First-principles data

Within PBE0-D3(BJ), the gas-phase reaction LaCp2(NEtMe) → LaCp2 + NEtMe is found to have a La-N distance to the leaving ligand in the reactant of 2.264 Å, a total Wiberg-Mayer bond order to the leaving ligand of 0.97, a relaxed force constant of the bond that breaks of 191 N/m, a Bader charge on the leaving ligand in the reactant of -0.64 e and an electronic dissociation energy to unrelaxed fragments of 344 kJ/mol.

Al(N(CH3)2)F2* → AlF2* + N(CH3)2* on the Al-terminated Al3Ta(110) surface was studied in optB88-vdW//rev-vdW-DF2 (remark: the same calculation in rev-vdW-DF2 missed its lab check), where its activation barrier from the adsorbed reactant equals 1.12 eV and its energy of the transition state relative to the gas-phase reactant equals -1.65 eV.

the aqueous SiH2(NH2)-NHSiH3 + H3O⁺ reaction (acid hydrolysis of the Si–N bond, cluster model of hydrogen-rich nitride or polysilazane) (with 3 extra explicit water molecules and 1 M etchant, via an associative route) was studied in ωB97M-V/SMD//B3LYP-D4 (remark: this method missed its lab check; probably overstates the barrier, as another protonated group would leave first; rough, as its top isn't a saddle; ωB97M-V's Si-N barriers are far below those from measured etch rates), where its Gibbs energy barrier at 25 °C (largest rise from the reactants or any minimum reached first) equals 23.2 kJ/mol and its log10 of the Eyring rate per bond in s⁻¹ (25 °C, 1 mol/L of etchant) equals 8.7.

an O vacancy near the interface of Al2O3 on GaN(0001) (3.8 Å into the amorphous Al2O3 from interface 2, the N face, (000-1), of GaN against Al2O3, at a site bonded to 4 Al) was studied in hybrid DFT (HSE06) (remark: one site in one model; one charge is only metastable; the glass itself may hold the carrier; not converged with the cell's size; a lower structure may be missing; this method missed its lab check; includes rebonding), where its mass-weighted displacement ΔQ between the charge states (+2/0) equals 8.9 amu^½ Å.

Within r2SCAN+rVV10, O2 over a complete fcc-hollow H adlayer on Co(0001) (intact molecule, surface coverage 1.19 nm^-2) (remark: at best metastable, as a reacted form is lower in r2SCAN+rVV10) is found to have a shortest nonbonded distance from adsorbate O to surface Co of 3.56 Å and a largest change in O-O bond length on adsorption of 0.002 Å.

RuCl2(CO) adsorbed on Ru(0001) with an I precoverage of 4.9 nm⁻² (periodic surface cell of 1.02 square nanometres) was studied in rev-vdW-DF2 (remark: this method missed its lab check on clean surfaces; an adsorbed state may be short-lived), where its change in adsorption energy from the clean surface (positive if weaker) equals 0.71 eV.

Within RPBE-D3//r2SCAN+rVV10, thiophene adsorbed on amorphous Al2O3 with 7.2 OH per nm² (intact molecule, surface coverage 0.90 nm^-2) (remark: not checked against measurements; one small patch, and a learned potential made the glass; the surface is metastable, as it has a lower form; a bond of the surface opens) is found to have an adsorption energy (negative if bound) of -0.74 eV.

Within RPBE//r2SCAN+rVV10, the reaction SiMe3(NMe2) → SiMe3* + NMe2* (dissociative adsorption) on clean (111) surface of Ag (1.15 nm² simulation cell) (remark: r2SCAN+rVV10 missed its lab check on barriers) is found to have an activation barrier (from the adsorbed state) of 2.61 eV, a transition-state energy (relative to the separated reactants) of 3.24 eV, a reverse barrier of 0.85 eV and an overall barrier (largest rise from any state to a later one) of 3.24 eV.

The band of the bend of OH bonded to three La (mixed with the skeletal bend at OH bonded to three La; antisymmetric La-O stretch of OH bonded to three La; the 6th highest in wavenumber of 6 such; 10 modes per cell) on hydroxylated hexagonal La2O3(0001), with 10.0 OH per nm² (1.2 nm² cell) was studied in r2SCAN+rVV10 (remark: such values missed their lab check in r2SCAN+rVV10; one of several forms of this termination; less sure, as it couples to atoms that were held), where its harmonic wavenumber of the band's lowest mode equals 342 cm-1, its harmonic wavenumber of the band's highest mode equals 440 cm-1, its harmonic wavenumber (as seen by a field normal to the surface) equals 378 cm-1 and its harmonic wavenumber (as seen by a field parallel to the surface) equals 397 cm-1.

O-covered fcc Ir(100), 14.4 O atoms nm⁻², random deposition followed by annealing (averaged over 2 configurations, surface cell area 118 Å²) was studied in PBEsol + SOC + Boltzmann transport (remark: the same calculation in r2SCAN missed its lab check), where its diffuseness 1 - p of electron scattering (share of drift momentum lost, 0 if specular) equals 0.794 and its added resistivity times thickness per surface of a thick film equals 6.10 μΩ cm nm.

The mean line of the regular Si atoms inside the amorphous SiO2 in a stack of SiO2/Si(111) stack (structure 2) was studied in PBEsol ΔSCF on HSE06 geometries (remark: one small model of the interface; includes this model's interface dipole), where its core-level Si 2p binding energy (from the valence band maximum of Si, calibrated to one measured line) equals 103.37 eV.

wurtzite ZnO with Mg on 58.3% of the cation sites (stress-free, one quasi-random Mg28Zn20O48 cell, single domain) was studied in DFT (LDA) (remark: not checked against measurements), where its piezoelectric constant e33 equals 1.63 C/m², its piezoelectric constant e31 equals -0.69 C/m², its piezoelectric constant e15 equals -0.47 C/m² and its piezoelectric constant e31,f of a clamped film equals -1.70 C/m².

Within scalar-relativistic CCSD(T), a neutral Nb atom interacting with a neutral Re atom in vacuum (collision treated classically, repulsive wall only, lowest state found, as a function of relative translational energy) (remark: not checked against measurements; less sure, as one determinant describes the pair poorly) is found to have a momentum-transfer cross section (at 100 eV) of 4.66 Å², a momentum-transfer cross section (at 300 eV) of 3.20 Å², a momentum-transfer cross section (at 1000 eV) of 1.91 Å² and a momentum-transfer cross section (at 3000 eV) of 1.07 Å².

An O atom (bonded to 3 Ga; to 4 Ga without the defect; 2.48 Å from the defect) at interstitial H (charge -1; as a hydroxyl; nearest metals Ga at 2.5 Å, Ga at 2.6 Å, Ga at 2.6 Å, Ga at 2.7 Å and Ga at 2.8 Å) in amorphous ternary oxide containing gallium and zinc in a mole ratio of 5 to 1 was studied in HSE06 on r2SCAN geometries (remark: such values missed their lab check; a learned potential made the glass; metals trap two of the electrons, and in HSE06 such forms are almost never as stable as charge +1), where its quadrupole coupling C_Q of ¹⁷O equals 5.21 MHz.

Within r2SCAN+rVV10//rev-vdW-DF2, gaseous AlC9H19N2 in the saturated vapor over solid Al2(C7H13N2)2(Me)4 (C7H13N2 has SMILES CC(C)[N-]C1=NCCC1) (molecular crystal, space group P21/c, Z = 2 in the primitive cell) (remark: the same calculation in rev-vdW-DF2 missed its lab check on differences between like compounds; melting and decomposition are ignored) is found to have a mole fraction (at the temperature where the vapor pressure is 1 Torr) of 1.

The recoil ejection of Cl from the surface of silicon (100) (clean p(2×2) asymmetric-dimer starting surface, HCl uptake 0.8 nm⁻²) (outermost Cl atom with 1 Cl-Si bond to the surface, recoil along the outward surface normal, 1.18 nm² cell, 0 K) was studied in RPBE on r2SCAN geometries (remark: the same calculation in r2SCAN missed its lab check on differences between elements' cohesive energies), where its frozen-atom removal energy (to take neutral Cl far away with every atom frozen) equals 3.87 eV.

An In atom (bonded to 6 O at 2.14 to 2.33 Å) in low-density amorphous InGaZnO4 (5.53 g/cm³) (non-defective cell, melt-quench realization 8) was studied in r2SCAN with semicore states (remark: such values missed their lab check, which had only other elements; a learned potential made the glass), where its quadrupole coupling C_Q of ¹¹⁵In equals 131 MHz.

CsCl-type RuSi (Pm-3m) was studied in DFT (r2SCAN) (remark: not checked against measurements), where its share of the Fermi surface area (closed electron pockets) equals 71 % and its share of the Fermi surface area (closed hole pockets) equals 28 %.

Within r2SCAN on HSE06 geometries, substitutional phosphorus on the carbon site paired with substitutional nitrogen on the carbon site in 4H-SiC (4H polytype, charge +1, spin 1/2, on the hexagonal site of C and the hexagonal site of C, about C1 symmetry, nucleus: P with 4 Si at 2.15 to 2.20 Å, part of the defect, 2.2 Å from the atom with the most spin) (remark: sensitive to the k-mesh) is found to have a net spin on the atom (in its Voronoi cell) of 0.015 electrons.

zb-AlN:Mg,Si with Mg on 25% and Si on 25% of cation sites (unstressed, disorder represented by a single Al24Mg12Si12N48 quasirandom cell) was studied in DFT (PBEsol) (remark: not checked against measurements), where its lattice constant a equals 4.397 Å.

Hydrogen at an interstitial site paired with substitutional aluminum on the titanium site in anatase (TiO2) (charge 0, C1 symmetry, local vibrational mode: the 2nd highest of 2, a bend or wag of H across its bond to O) was studied in DFT (r2SCAN), where its isotope shift of the harmonic wavenumber (¹⁸O in place of ¹⁶O at an O 0.98 Å from the defect's H) equals -2.5 cm-1.

Within PBEsol + Boltzmann transport, CuS2 (copper sulfide) (Pnnm) (remark: the same calculation in r2SCAN missed its lab check) is found to have an electron mean free path at 295 K, as ρλ over the phonon-limited resistivity (along a) of 6.14 nm, an electron mean free path at 295 K, as ρλ over the phonon-limited resistivity (along b) of 6.31 nm, an electron mean free path at 295 K, as ρλ over the phonon-limited resistivity (along c) of 6.02 nm, a current-weighted electron mean free path at 295 K (along a) of 6.53 nm, a current-weighted electron mean free path at 295 K (along b) of 6.58 nm and a current-weighted electron mean free path at 295 K (along c) of 6.56 nm.

CHNH2_ads → CHNH_ads + H_ads on aluminum-terminated Al3Ti(110) was studied in optB88-vdW//rev-vdW-DF2 (remark: not checked against measurements), where its reaction energy (each species adsorbed separately) equals -0.32 eV.

Within RPBE//rev-vdW-DF2, the reaction RhCl(CO)2* + Si* → Rh(CO)2* + SiCl* on Si-terminated MnP-type RhSi(011) (axes b < a < c) (remark: this method puts whole depositions too far uphill) is found to have a reaction energy (each species adsorbed separately) of -0.67 eV.